When Al3AgLa2 (Fmmm) is calculated with r2SCAN meta-GGA, the average volume per atom is 25.1 Å³ per atom.